Simulation summary

According to r2SCAN-D4//ωB97X-D3(BJ), the gas-phase dissociative ionization e⁻ + TaH2Cl → TaH2 + Cl⁺ + 2 e⁻ (remark: not checked against measurements; a ground state's spin is unsure) has a 0 K thermochemical threshold energy of 18.30 eV.

At the r2SCAN+rVV10 level, the reaction Ru(EtCp)2 → Ru(EtCp)* + EtCp* (Ru(EtCp)2 = bis(ethylcyclopentadienyl)ruthenium) at a full inhibitor layer of acetic acid (bound by AcOH → C2H3O2* + ½ H2; 7.4 per nm²), less one molecule per cell, on bare W(110) slab (1.48 nm² supercell) (remark: not checked against measurements; from a constrained structure, not a true saddle; the inhibitors move aside, over an unknown barrier) shows an energy of the transition state with respect to the separated reactants of 9.19 eV, an activation energy E$_{a}$ referenced to the adsorbed state of 9.64 eV and a ΔE$_{TS}$ = E$_{TS}$(with inhibitor) − E$_{TS}$(without inhibitor), best site on each surface of 12.60 eV.

According to optB88-vdW//rev-vdW-DF2, the CH$_{2}$N* ⟶ HCN* + H* dissociation on the mixed Ru/Si-terminated (110) facet of RuSi (CsCl type) (remark: the same calculation in rev-vdW-DF2 missed its lab check) has an energy barrier for the surface reaction from the adsorbed initial state of 1.52 eV.

According to HSE06-D3(BJ)//r2SCAN+rVV10, the reaction O-H* + WCl5 → O-WCl4* + HCl on amorphous HfO$_{2}$ with 6.7 OH per 100 Å² of surface (1.19 nm² supercell) (remark: r2SCAN+rVV10 missed its lab check on barriers; a higher saddle may lie on the way; includes a rearrangement of the surface; one patch of a glass that a learned potential made; other bonds change too; the saddle may be that of another motion) has an activation energy E$_{a}$ referenced to the adsorbed state of 0.79 eV.

According to r2SCAN+rVV10, the reaction Ti-O + NH3 → Ti-NH2 + H-O of one molecule with one Ti-O bond in amorphous-phase TiO$_{2}$ (one bond chosen as representative, 1.82 Å long, coordination 5 O at the attacked Ti and 2 Ti at the leaving O, angle at that O 146°) (remark: barely checked against measurements; a learned potential made the glass; other bonds change too; probably about 0.2 eV too low, to judge by coupled cluster on molecules; the search is unsure in glasses with a metal; the attacked bond doesn't fully break) has a transition state energy E$_{TS}$ (referenced to the free gas and pristine glass) of 2.11 eV and an activation energy relative to the molecule's lowest-energy state next to the bond of 1.10 eV.

At the r2SCAN+rVV10 level, the etch step (*O)3Si(OH) + FNO(g) → (*O)3SiF + OH(NO)(g) (FNO replacing OH) on α-cristobalite SiO2(101) with 4.9 single silanols per nm² (1.63 nm² cell) (remark: not checked against measurements) shows an E$_{ads}$ of the reactant prior to reaction (more negative = stronger binding) of -0.51 eV, an overall reaction energy, separated reactants to separated products of -0.43 eV, an E$_{rxn}$ at the best site found, isolated reactants to isolated products of -0.52 eV, a ΔE from separated reactants to adsorbed products, prior to desorption of -0.82 eV and a ΔE$_{des}$ of the gaseous product of 0.40 eV.

At the LC-ωPBE-D3(BJ)/SMD//B3LYP-D4 level, Ga–P hydrolysis (cluster: Ga(OH)$_{2}$(H$_{2}$O)-PH$_{2}$, model for: GaP, reagent and solvent: water) (hydrolytic cleavage in neat water with 3 additional explicit waters) (remark: this method missed its lab check; includes the metal's uptake of water; the metal may hold too few waters) shows a reactant-complex free energy at 25 °C, referenced to the free reactants of -5.1 kJ mol⁻¹, a Gibbs free energy change from the isolated reactants to the first transition state, which involves hydrogen transfer, at 25 °C of 51.8 kJ mol⁻¹, a G$_{rel}$ of the intermediate (bond retained, no new ligand but H₂O on the metal, T = 25 °C, isolated reactants as zero) of 3.6 kJ mol⁻¹ and a ΔG(separated reactants → product complex) at 25 °C of -11.3 kJ mol⁻¹.

According to LAK on r2SCAN geometries, an In atom (bonded to 6 O; 3.19 Å from the defect) at interstitial H (charge -1; as a hydroxyl; nearest metals Ga at 2.4 Å, In at 2.5 Å, In at 2.8 Å, In at 3.2 Å and Zn at 3.3 Å) in non-crystalline InGaZnO$_{4}$ formed by cooling at 3 kelvin per picosecond (remark: such values missed their lab check, which had only other elements; a learned potential made the glass; it may ionize in a larger cell; metals trap two of the electrons, and in HSE06 such forms are almost never as stable as charge +1; includes a lasting rearrangement of the glass; the sign means little, as η is near 1) has a ¹¹⁵In NQCC (C_Q) of -123 MHz.

At the r2SCAN on r2SCAN+rVV10 geometries level, a C atom (in C2H5Ga; bonded to 2 H, C and Ga) of reacted GaEt3 (split into C2H5Ga (on Ir and O), C2H5 (on O) and C2H5 (on Ir)) on Ir(111), with a quarter layer of O in fcc hollows (2×2) (coverage 0.98 per nm²) (remark: other products may be lower) shows a ground-state Bader charge of C of -0.33 e, a final-state Bader charge of C, including the core-hole charge of -1.16 e and an adsorbate's uptake of Bader electrons in response to core ionisation (overstates the charge transfer) of 0.65.

According to r2SCAN on r2SCAN+rVV10 geometries, an unsupported 8-cation-layer (101) slab cleaved from ferroelectric o-Hf$_{0.5}$Zr$_{0.5}$O$_{2}$ (Pca21) (c is the polar axis, cation planes alternate between Hf and Zr, in-plane strain +1.5% (biaxial), nothing adsorbed) (remark: not checked against measurements; includes the effect of the field from its faces' net charge; it may have no barrier to the lower form; only metastable) has a surface excess energy per unit area, averaged over both sides and referenced to the equally strained crystal of 1.854 J m-2 and an E − E$_{bulk}$(monoclinic P21/c, unstrained) of 614.4 meV per cation.

According to B2GP-PLYP-D3(BJ)//ωB97X-D3(BJ), the gas-phase electron-impact dissociative ionization e + VO(NH$_{2}$)$_{3}$ → VO(NH$_{2}$)$_{2}$⁺ + NH$_{2}$ + 2e (remark: not checked against measurements) has a 0 K thermochemical threshold energy of 10.73 eV.

According to r2SCAN-D4//ωB97X-D3(BJ), the gas-phase dissociative electron attachment e⁻ + CH3CF3 → CF3⁻ + CH3 (parent molecule: 1,1,1-trifluoroethane) (remark: not checked against measurements) has a 0 K thermochemical threshold energy of 2.50 eV.